Calculated properties

| compound | case | functional | remark | result |
|---|---|---|---|---|
| gas-phase dissociation SnMeCl3⁻ → SnCl3⁻ + CH3 | - | ωB97M-V//ωB97X-D3(BJ) | not checked against measurements | dissociation energy at 0 K 0.57 eV |
| electron-impact ion-pair formation from gas-phase BiF4 giving BiF3⁺ and F⁻ | - | PBE0-D3(BJ)//ωB97X-D3(BJ) | not checked against measurements | thermochemical threshold energy at 0 K 10.14 eV |
| Si0.5Ge0.5(100)-(2×1), with one F on each dimer atom | etch step (*Si)2(*SiF)GeF → the surface without it + GeF2(g) (GeF2 leaving, with its neighbour's F), at a site where one Ge atom starts bonded to F at 1.74, Si at 2.40, Si at 2.41, Si at 2.46 Å, 1.22 nm² cell | r2SCAN+rVV10 | this method missed its lab check on barriers; for the first to leave a perfect terrace; one random arrangement of the alloy; other bonds change too; the products lie above the transition state; the saddle covers only part of the step | overall barrier (largest rise from any state to a later one, desorption included) 4.39 eV |
| 4H-silicon carbide | diffusion of interstitial aluminum, path: the lowest for long-range travel within one plane, charge +3 | DFT-r2SCAN | not checked against measurements | lowest principal value of the saddle's elastic dipole less the ground state's orientation average (positive if it expands the crystal) -6.5 eV; middle principal value of the saddle's elastic dipole less the ground state's orientation average (positive if it expands the crystal) 0.4 eV; highest principal value of the saddle's elastic dipole less the ground state's orientation average (positive if it expands the crystal) 12.1 eV |